According to r²SCAN+rVV10, HfZrAu2Ga2 (P-6m2) has an elongation of the equilibrium shape of 1, a flatness of the equilibrium shape of 1.11, a share of the equilibrium shape on its main form of face of 38 %, a mean surface energy of the equilibrium shape of 2.02 J/m², a formation energy of a 5 nm particle of -0.365 eV per atom and a sphericity of the equilibrium shape of 0.97.

At the r2SCAN level, CaMgS2 (R-3m) shows a volume of 20.2 Å³/atom.